formula & space group & system & functional & remark & result \\
\hline
gas-phase reaction Mo(OtBu)5 → Mo(OtBu)4 + OtBu & - & - & ωB97M(2)//PBE0-D3(BJ) & not checked against measurements; a ground state's spin is unsure & bond dissociation enthalpy at 298 K 272.5 kJ/mol \\
Ca/Hf co-substituted wurtzite GaN with cation-site fractions of 16.7% Ca and 16.7% Hf & - & stress-free, single Ga$_{32}$Ca$_8$Hf$_8$N$_{48}$ special quasirandom structure, collective polarization reversal through the hexagonal-BN-like intermediate & r²SCAN+rVV10 & not checked against measurements & ferroelectric switching energy barrier 238.1 meV per formula unit; E$_{reversed}$ − E$_{initial}$ (dopants fixed in place) -2.9 meV per formula unit; switched charge density along c divided by two (P$_s$) 114.4 μC/cm2 \\
low-density non-crystalline InGaZnO$_4$ (mass density 4.75 g/cm³) & - & O atom (bonded to 4 Zn; 2.76 Å from the defect) at an O vacancy holding two H (charge +2; as one H on metal and a hydroxyl; the missing O was bonded to 2 In and 1 Zn; nearest metals In at 2.0 Å, Zn at 2.5 Å, Zn at 2.8 Å, Zn at 3.7 Å and Ga at 4.0 Å) & HSE06 on r²SCAN geometries & such values missed their lab check; a learned potential made the glass; includes a lasting rearrangement of the glass & ¹⁷O QCC (C_Q) 2.35 MHz \\
T1-pentamolybdenum trisilicide & - & grain-boundary-free, perfectly rough surfaces (p = 0), orientationally averaged & r²SCAN + a Boltzmann size-effect model & not checked against measurements; its bulk resistivity comes from a calculation that missed its lab check & resistivity at 295 K for a film thickness of 5 nm 58.2 μΩ-cm; resistivity at 295 K for a film thickness of 10 nm 50.0 μΩ-cm; resistivity at 295 K for a film thickness of 20 nm 46.0 μΩ-cm; resistivity at 295 K for a film thickness of 50 nm 43.8 μΩ-cm \\
adsorbed SbI$_3$ on hydroxylated alpha-Al$_2$O$_3$(0001), 15.3 bridging OH/nm² & - & molecular adsorption, coverage 0.73 nm⁻² & r²SCAN+rVV10 & not checked against measurements & energy of adsorption, negative when adsorption is favorable -1.24 eV \\
4H-carborundum & P6$_3$mc & N interstitial neighboring C-site F, 4H polytype, charge +1, spin 1/2, on the hexagonal site of C, about Cs symmetry, nucleus: Si with 4 C at 1.88 to 1.90 Å, 3.02 Å from the atom with the most spin, mean of 2 alike & HSE06 hybrid DFT & a lower, rearranged state exists; the isotropic part lacks core polarization & Si-29 contact hyperfine constant -2.68 MHz; anisotropic part b of the silicon-29 hyperfine interaction (where A∥ = a + 2b) -0.89 MHz \\
dissociation step *CF$_3$C(O)$_2$CHC(O)CF(O)O → *CF$_3$C(O)$_2$CHCO + *OCFO on the (111) facet of Cu & - & - & harmonic transition-state theory on RPBE//rev-vdW-DF2 & - & log10 of the rate constant of the forward reaction in s⁻¹ at 200 °C 10.2; log10 of the rate constant of the forward reaction in s⁻¹ at 300 °C 10.8; log10 of the rate constant of the forward reaction in s⁻¹ at 400 °C 11.3; log10 of the reverse rate constant in s⁻¹ at 300 °C, per site at unit coverages -8.3 \\
gas-phase reaction LaBr3 + H2O → LaBr2(OH) + HBr & - & - & ωB97M(2)//PBE0-D3(BJ) & not checked against measurements & molar enthalpy of reaction, Δ_rH_m, at 298 K 44.1 kJ/mol \\